crystal  space group  functional  result
tetragonal RbCeSe4  P4/nbm  r2SCAN+rVV10  valence band effective density of states N_v at 300 K 2.7e+20 per cm³; energy separation to the next valence band of the same spin 0.00 eV; E_VBM − E_VBM(opposite spin) 0.51 eV
monoclinic C4H12CuN2O4  P2_1/c  r2SCAN+rVV10  valence band effective density of states N_v at 300 K 5e+20 per cm³; energy separation to the next valence band of the same spin 0.00 eV; E_VBM − E_VBM(opposite spin) 0.71 eV
cubic Fr2LiGdCl6  Fm-3m  r2SCAN+rVV10  valence band effective density of states N_v at 300 K 6.7e+20 per cm³; energy separation to the next valence band of the same spin 0.00 eV; E_VBM − E_VBM(opposite spin) 0.00 eV
Mg30ZnCrO32  P4/mmm  r2SCAN+U  valence band effective density of states N_v at 300 K 5.5e+20 per cm³; energy separation to the next valence band of the same spin 1.55 eV
trigonal EuZnAsH  P3m1  r2SCAN meta-GGA  valence band effective density of states N_v at 300 K 9.5e+18 per cm³; energy separation to the next valence band of the same spin 0.24 eV; E_VBM − E_VBM(opposite spin) 1.50 eV
monoclinic Cs2Mg3MoF12  C2/m  r2SCAN+U  valence band effective density of states N_v at 300 K 1.3e+21 per cm³; energy separation to the next valence band of the same spin 0.10 eV; E_VBM − E_VBM(opposite spin) 1.06 eV
rhombohedral Cs3Np3ZrS8  R-3m  r2SCAN+rVV10  valence band effective density of states N_v at 300 K 4.6e+19 per cm³; energy separation to the next valence band of the same spin 0.00 eV; E_VBM − E_VBM(opposite spin) 2.18 eV
Ba2Pu3O8  C2/m  r2SCAN meta-GGA  valence band effective density of states N_v at 300 K 2.6e+20 per cm³; energy separation to the next valence band of the same spin 0.03 eV; E_VBM − E_VBM(opposite spin) 2.19 eV
orthorhombic Ba4CoTa10O30  Imm2  r2SCAN+U  valence band effective density of states N_v at 300 K 5.7e+19 per cm³; energy separation to the next valence band of the same spin 0.12 eV; E_VBM − E_VBM(opposite spin) 0.18 eV
Rb4La3NpSe8  R-3m  r2SCAN+rVV10  valence band effective density of states N_v at 300 K 1.4e+20 per cm³; energy separation to the next valence band of the same spin 0.00 eV; E_VBM − E_VBM(opposite spin) 1.26 eV
NaVMo2O8  C2/m  r2SCAN+U  valence band effective density of states N_v at 300 K 3.7e+20 per cm³; energy separation to the next valence band of the same spin 0.01 eV; E_VBM − E_VBM(opposite spin) 1.90 eV
Ti2FePdBi2  I-42d  r2SCAN meta-GGA  valence band effective density of states N_v at 300 K 9.9e+19 per cm³; energy separation to the next valence band of the same spin 0.00 eV; E_VBM − E_VBM(opposite spin) 0.06 eV
monoclinic C4H14Cl2N2OV  C2/c  r2SCAN+rVV10  valence band effective density of states N_v at 300 K 6.8e+20 per cm³; energy separation to the next valence band of the same spin 0.00 eV; E_VBM − E_VBM(opposite spin) 1.88 eV
triclinic MnCr3P6Te2O24  P1  r2SCAN+U  valence band effective density of states N_v at 300 K 9.4e+20 per cm³; energy separation to the next valence band of the same spin 0.00 eV; E_VBM − E_VBM(opposite spin) 0.39 eV
orthorhombic LiIn2VCl5  Cmc2_1  r2SCAN+U+rVV10  valence band effective density of states N_v at 300 K 5.8e+19 per cm³; energy separation to the next valence band of the same spin 0.03 eV; E_VBM − E_VBM(opposite spin) 0.53 eV
olivine-type CaCoGeO4  -  r2SCAN+U  valence band effective density of states N_v at 300 K 8.4e+19 per cm³; energy separation to the next valence band of the same spin 0.00 eV; E_VBM − E_VBM(opposite spin) 0.21 eV
CsCuScBr6  P1  r2SCAN+rVV10  valence band effective density of states N_v at 300 K 9.9e+19 per cm³; energy separation to the next valence band of the same spin 0.16 eV; E_VBM − E_VBM(opposite spin) 0.06 eV
cubic Fr2MoBr6  Fm-3m  r2SCAN+U+rVV10  valence band effective density of states N_v at 300 K 2e+20 per cm³; energy separation to the next valence band of the same spin 0.09 eV; E_VBM − E_VBM(opposite spin) 0.13 eV
tetragonal Mg30MnCrO32  P4/mmm  r2SCAN+U  valence band effective density of states N_v at 300 K 5.5e+20 per cm³; energy separation to the next valence band of the same spin 1.73 eV
EuSnSbO6  P312  r2SCAN meta-GGA  valence band effective density of states N_v at 300 K 3.3e+20 per cm³; energy separation to the next valence band of the same spin 0.02 eV; E_VBM − E_VBM(opposite spin) 0.28 eV
triclinic C22H36MnN6O12  P-1  r2SCAN+rVV10  valence band effective density of states N_v at 300 K 6.5e+20 per cm³; energy separation to the next valence band of the same spin 0.46 eV; E_VBM − E_VBM(opposite spin) 1.68 eV
orthorhombic Co3OF5  Amm2  r2SCAN+U  valence band effective density of states N_v at 300 K 6.1e+20 per cm³; energy separation to the next valence band of the same spin 0.05 eV; E_VBM − E_VBM(opposite spin) 0.17 eV
tetragonal CeCrZrO6  P4_2nm  r2SCAN+U  valence band effective density of states N_v at 300 K 6.1e+20 per cm³; energy separation to the next valence band of the same spin 0.00 eV; E_VBM − E_VBM(opposite spin) 0.22 eV
CoAu2(CN)8·8H2O  P-1  r2SCAN+rVV10  valence band effective density of states N_v at 300 K 9.8e+20 per cm³; energy separation to the next valence band of the same spin 0.02 eV; E_VBM − E_VBM(opposite spin) 0.63 eV